Calculations on the (100) surface plane of trirutile NiTa2O6 (9.5 Å thick layer) with HSE06 yield an E_vac − E_CBM of 4.54 eV.
Calculations on the (11-20) surface plane of ZnMoN2 in P63/mmc, no. 194 (5.8 Å thick layer) with SG4 yield an E_vac − E_CBM of 3.83 eV.
With PBEsol, we obtain for the (010) surface plane of Ag2HgGeSSe3 in Cm, no. 8 (12.4 Å thick layer) an E_vac − E_CBM of 5.07 eV.
Calculations on the (11-20) surface plane of ordered Rb0.5K1.5NaAs in P3m1, no. 156 (10.6 Å thick layer) with PBEsol yield an E_vac − E_CBM of 2.55 eV.
Calculations on a (110) film of K2NiO2 (about 11 Å thick, with Co for the outermost Ni) with PBEsol yield an E_vac − E_CBM of 3.54 eV.
Calculations on a sheet of ScOBr in Pmmn (1 layer) with HSEsol yield an E_vac − E_CBM of 3.35 eV.
Calculations on the (11-20) surface plane of ordered In0.5Al0.5P0.5Sb0.5 in R3m, no. 160 (10.5 Å thick layer) with PBEsol yield an E_vac − E_CBM of 4.31 eV.
Calculations on a nanosheet of TiSnSe4 in P2/c, no. 13 (number of layers: 1) with MGGAC yield an E_vac − E_CBM of 5.60 eV.
Calculations on the (11-20) surface plane of KCaBr3 in R-3, no. 148 (7.6 Å thick layer) with TM yield an E_vac − E_CBM of 2.31 eV.
Calculations on a sheet of Hf2TiS5Se in Cm (1 layer) with HSE06+D3 yield an E_vac − E_CBM of 5.20 eV.
With HSE12s+SOC, we obtain for the (110) surface plane of Ga2AsBi in I-42d, no. 122 (10.6 Å thick layer) an E_vac − E_CBM of 3.84 eV.
Calculations on the (100) surface of Ca2Zr3O8 in C2/m (5.2 Å film) with SG4 yield an E_vac − E_CBM of 0.80 eV.